First-principles data

Crystal & System & Theory & Remark & Result \\
\hline
gaseous Zn(vinyl)2 & name: divinylzinc & B2GP-PLYP-D3(BJ)//ωB97X-D3(BJ) & not checked against measurements; the ion is at best metastable & adiabatic electron affinity -0.37 eV; anion vertical detachment energy 0.42 eV \\
gaseous Hf(NHMe)(OMe)2 & name: dimethoxo(methylamido)hafnium & ωB97M-V//ωB97X-D3(BJ) & not checked against measurements & adiabatic electron affinity 0.25 eV \\